Task: estimate the DFT (PBEsol) result for the point defect V_Ba⁰ (site 2 of 2) in LiBa₃Ru₂O₉ (P3̄m1) (supercell of 30 atoms).
Answer: density of states N(E) averaged over approximately EF ± 0.4 eV 0.607 states/eV per atom